DFT results

Within HSEsol, AlGaMn2Si2 (P4mm) is found to have a net moment of 0.00 μB per atom.
Sc2C3N6 (R-3c) was studied in hybrid DFT (HSE06), where its calculated band gap equals 4.65 eV.
Mo19Si5 (Pmmm) was studied in DFT (r2SCAN), where its density equals 9.17 g/cm³, its energy above competing phases equals 41 meV/atom, its cohesive energy equals 5.66 eV/atom and its states at Fermi level equals 0.51 per eV per atom.
delafossite CuCoO2 (R-3m) (temperature: 300) was studied in Boltzmann equation in r2SCAN+U+rVV10, where its mean lattice thermal conductivity in r2SCAN+U with dispersion forces at 300 K equals 124.70 W/(m K), its lattice thermal conductivity in its worst direction at 300 K by the Boltzmann equation in r2SCAN+U equals 123.74 W/(m K), its ratio of the best direction's lattice thermal conductivity to the worst's at 300 K by the Boltzmann equation in r2SCAN+U equals 1.01, its mean width of the phonons, as a share of their frequency, at 300 K by the Boltzmann equation in r2SCAN+U equals 1.10 % and its share of the lattice thermal conductivity that is tunnelling between modes at 300 K by the Boltzmann equation in r2SCAN+U equals 0.00 %.